DFT results

AuPd in I4<sub>1</sub>/amd, tetragonal / hybrid DFT (HSE06) / volume: 16 Å³ per atom
VWNbRu in F-43m, cubic / DFT (PBEsol) / density of states within about 0.2 eV of the Fermi energy: 0.692 states/eV per atom / VRH shear modulus G: 117.9 GPa / modulus of elasticity (Hill average): 307.5 GPa / C11: 464.6 GPa / C12: 159.9 GPa / C44: 99.21 GPa
Ca2S5O in C2 / hybrid DFT (HSE06) / volume: 22 Å³ per atom
Sc<sub>2</sub>TiGeO<sub>7</sub> in Cm, monoclinic / HLE17 (remark: doubtful) / hole conductivity effective mass (directional harmonic mean): 6.271 m0
Ag<sub>3</sub>CuPd<sub>2</sub>Sn<sub>2</sub> in Amm2, orthorhombic / SevenNet-0 (machine-learned potential) (remark: without LO-TO splitting) / maximum zone-center phonon frequency (no LO-TO splitting): 168 cm⁻¹
In<sub>2</sub>Ga<sub>2</sub>BAs<sub>5</sub> in I-4m2, tetragonal / PBEsol+D3(BJ) (remark: doubtful: it includes the strain energy of another functional's geometry) / formation energy from the elements: 0.0 eV atom⁻¹
Ta3Tl in P4/mmm / vdW-DF3-opt1 / volume: 19 Å³ per atom
ordered Si<sub>0.1</sub>Ge<sub>0.9</sub> in Cm, monoclinic / DFT (PBEsol) / volume: 23 Å³ per atom
LaMnCoGe<sub>2</sub> in I-4m2, tetragonal / DFT (r2SCAN) (remark: doubtful) / volume: 18 Å³ per atom
half-Heusler ScPtSb in F-43m, cubic / DFT (LDA) / volume: 20 Å³ per atom
antiperovskite Co<sub>3</sub>InN / M06-SX / magnetization M: 0.6 μB/atom
Tl<sub>3</sub>SbS<sub>3</sub> in Cm, monoclinic, keeping the In<sub>3</sub>SbS<sub>3</sub> lattice / hybrid DFT (HSE06) / calculated electronic band gap: 0.0 eV; vs lab value: unstrained Tl3SbS3 (R3m): band gap = 1.48 eV (direct)
TiRu4Zn2Ge in P4/mmm / DFT (PBEsol) / lowest q = 0 optical phonon frequency ν<sub>opt</sub> (minus sign if imaginary): 90.04 cm⁻¹ / phonon-limited basal-plane resistivity at 300 K: 18.05 micro-ohm cm / phonon-limited resistivity along the c axis at 300 K: 21.35 micro-ohm cm / electron-phonon coupling strength λ: 0.398 / mean free path l<sub>e</sub> of conduction electrons at 300 K: 4.444 nm
Ba<sub>2</sub>CoAgC in P4/mmm, tetragonal, under 3 GPa / vdW-DF2 / density of states within about 0.2 eV of the Fermi energy: 0.635 states/eV per atom
ZrRu2Sn in Fm-3m / DFT (PBEsol) / density of states within about 0.2 eV of the Fermi energy: 0.111 states/eV per atom / VRH shear modulus G: 110.3 GPa / modulus of elasticity (Hill average): 282.3 GPa / C11: 360.2 GPa / C12: 140.3 GPa / C44: 110.5 GPa
Mg<sub>2</sub>CdSe<sub>2</sub>Te in Cmc2<sub>1</sub>, orthorhombic, uniaxial strain ∥ [100]: -1% / DFT (PBEsol) / strain energy: 0.356 meV/atom / uniaxial stress (+ tensile, − compressive): -0.396 GPa
ZrNb5C6 in P4/mmm / DFT (r2SCAN) / formation energy from the elements: -0.7 eV atom⁻¹
WAl<sub>2</sub>Cu in P4/mmm, tetragonal / SG4 / volume: 14 Å³ per atom
Heusler MnRu<sub>2</sub>Sn / optB86b-vdW+SOC (remark: not the ground state) / magnetization M: 0.8 μB/atom
KLiZnTe<sub>2</sub> in P3m1, trigonal / DFT (r2SCAN) (remark: doubtful) / ε<sub>s</sub>: 10
3R-copper aluminum oxide, (10-10) in-plane biaxial strain of +1.5% / PBE0 / calculated minimum direct energy gap: 4.828 eV
ZrAuCl<sub>6</sub> in P-1, triclinic, -3% biaxial strain in (010), no Poisson relaxation / rVV10 / lowest q = 0 optical phonon frequency ν<sub>opt</sub> (minus sign if imaginary): 59.12 cm⁻¹
Zn<sub>3</sub>Sc<sub>2</sub>O<sub>6</sub> in R3m, rhombohedral / PET-OMat-S (machine-learned potential) / C44: 44.86 GPa / ν<sub>VRH</sub>: 0.335 / longitudinal wave speed c<sub>L</sub> in a polycrystal: 6.794 km s⁻¹ / v<sub>t</sub> (polycrystal): 3.387 km s⁻¹ / Debye temperature derived from elastic moduli: 486.2 K
double perovskite Ba<sub>2</sub>MgMoO<sub>6</sub> / DFT (r2SCAN) / one-third of the trace of the high-frequency dielectric tensor: 4.528 / n<sub>∞</sub> (orientational average): 2.128 / birefringence Δn (n<sub>e</sub> − n<sub>o</sub>): 0.000